Computed values

## H-terminated Ge(100)-(2×1) (one H per dimer atom), C atom (in C9H17N2Zr; bonded to 3 H and N; one of 4 alike) of the adsorbed product of the step Ge-H* + ZrCp(NMe2)3 → Ge-Zr(C5H5)(NMe2)2* + HNMe2, 0.78 nm⁻² coverage
r²SCAN ΔSCF on r²SCAN+rVV10 geometries results
remark: its lab check passed, but had no case like this; the product may have lower forms
binding energy E<sub>b</sub> of the carbon 1s level with respect to the vacuum level of the surface without adsorbates (calibrated to one measured line): 290.51 eV

## sinoite (Si<sub>2</sub>N<sub>2</sub>O), Al<sub>Si</sub>–B<sub>Si</sub>, charge 0, spin 1, about C1 symmetry, nucleus: Al with 1 O at 1.70 Å and 3 N at 1.81 to 1.93 Å, part of the defect, 1.93 Å from the atom with the most spin
DD-PBE0 on HSE06 geometries results
remark: the isotropic part lacks core polarization
²⁷Al Fermi contact coupling A<sub>iso</sub>: -12.7 MHz
²⁷Al anisotropic hyperfine constant b (A∥ = a + 2b): 0.34 MHz

## S grain-boundary diffusion in the (10-11)[1-210] symmetric tilt GB of HCP Ru
r2SCAN meta-GGA results
remark: this method missed its lab check
E<sub>seg</sub> relative to the most stable bulk Ru site (negative = bound): -1.07 eV

## SiC (P63mc), O on Si's site at the single Shockley stacking fault (3,1) on (0001), 4H polytype, Zhdanov numbers counted towards the Si face, charge 0, relative to its hexagonal site in the bulk
r²SCAN (VASP) results
remark: not checked against measurements
relative defect energy ΔE at a cubic (k) site 0.9 Å from the fault mid-plane towards the anion-polar face: 0.012 eV
E<sub>site</sub> at d = 1.6 Å from the fault center (cation-face side, hexagonal layer): -0.008 eV
relative defect energy ΔE at a cubic (k) site 3.5 Å from the fault mid-plane towards the anion-polar face: 0.018 eV
E<sub>site</sub> at d = 4.1 Å from the fault center (cation-face side, hexagonal layer): -0.013 eV
relative defect energy ΔE at a cubic (k) site 13.5 Å from the fault mid-plane towards the anion-polar face: 0.032 eV

## CH<sub>3</sub>CH<sub>2</sub>OH* → CH<sub>2</sub>CH<sub>2</sub>OH* + H* step on an Ir(111) slab with 2.5 Me-amd per nm² already adsorbed, 1.61 nm² cell, Me-amd: N,N'-dimethylacetamidinate
RPBE//rev-vdW-DF2 results
remark: it binds differently on the clean surface; the clean surface's cell may differ in width
transition-state energy relative to that on the clean surface, both referenced to the gas phase: 0.61 eV

## theta-Al<sub>2</sub>O<sub>3</sub>, Ga<sub>Al</sub>–V<sub>O</sub>, charge +1, spin 1/2, on the Al site with 4 O at a mean 1.77 Å and the O site with 3 Al at a mean 1.83 Å, about Cs symmetry, nucleus: O with 3 Al at 1.77 to 1.89 Å, 3.39 Å from the atom with the most spin, mean of 2 alike
r²SCAN on HSE06 geometries results
remark: this charge is never the stable one
eQV_zz/h at the ¹⁷O nucleus: 3.45 MHz
Voronoi atomic spin population ρ: 0.015 electrons

## bare GaAs(111)B surface in its (2×2) phase, neutral Mg atom on Ga's site, surface cell area 1.66 nm²
rev-vdW-DF2//r²SCAN+rVV10 results
remark: r2SCAN+rVV10 missed its lab check; may include the trapping of the dopant's carrier
6th-to-2nd-layer segregation energy, negative when segregation is favoured: 0.19 eV
segregation energy from layer 6 to layer 4, negative if favorable: -0.09 eV

## bare Ta(110) slab, Cl atom (bonded to 3 Ta of the surface; one of 3 alike) of reacted WCl5 (split into ClW (on Ta) and 4 × Cl (on Ta)), 0.81 nm⁻² coverage
r²SCAN+rVV10 results
remark: other products may be lower
minimum Cl–Ta bond distance to the substrate: 2.52 angstrom
distance from Cl to the farthest surface Ta atom bonded to it: 2.60 angstrom
height relative to the topmost heavy atom of the surface before adsorption: 2.0 angstrom

## aqueous oxidation of the Si-Si bond of SiH(OSiH3)2-SiH3 (a cluster model of silicon's native oxide) by HO2⁻, microsolvated by 3 additional H2O, c(etchant) = 1 mol/L, oxidation in multiple steps
ωB97M-V/C-PCM//B3LYP-D4 results
remark: this method missed its lab check; the change with temperature is unreliable
decadic logarithm of the Eyring–Polanyi rate per bond in s⁻¹ at 80 °C with etchant at 1 mol dm⁻³: 7.3

## TiO<sub>2</sub> (amorphous), reaction Ti-O + CH3OH → Ti-OCH3 + H-O of one molecule with one Ti-O bond, for one 1.84 Å Ti–O bond chosen for its low-energy transition state, attacked Ti coordinated by 6 O, leaving O by 2 Ti, Ti–O–Ti angle 101°
rev-vdW-DF2 on r²SCAN+rVV10 geometries results
remark: not checked against measurements; a learned potential made the glass; other bonds change too; the search is unsure in glasses with a metal; includes a lasting rearrangement of the glass
initial-state energy (molecule next to the bond) referenced to the free gas and the bare glass: 0.16 eV

## a-In–Ga–Zn–O with cation ratio In:Ga:Zn = 1:1:2, O atom (bonded to 1 Ga and 2 Zn at 1.84 to 1.97 Å), defect-free, melt-quenched sample 7
LAK on r²SCAN geometries results
remark: such values missed their lab check; a learned potential made the glass
¹⁷O C_Q: 4.72 MHz

## SiH<sub>3</sub>CH<sub>3</sub>* dissociation into SiH<sub>2</sub>CH<sub>3</sub>* and H* on the Si-terminated (112) surface of tetragonal MoSi<sub>2</sub> with 16.9 preadsorbed F atoms per nm², 1.24 nm² surface supercell
harmonic transition-state theory on optB88-vdW//rev-vdW-DF2 results
remark: the same calculation in rev-vdW-DF2 missed its lab check on clean surfaces' barriers; the surface itself rearranges; the layer has a lower arrangement that the search missed; the layer rearranges into a higher form than its reference, and a lower one may exist; may include a further rebuilding of the surface; only an estimate, as no saddle converged
log10 of the forward rate coefficient in s⁻¹ at 200 °C: -3.8
log10 of the forward rate coefficient in s⁻¹ at 300 °C: -1.3
log10 of the forward rate coefficient in s⁻¹ at 400 °C: 0.5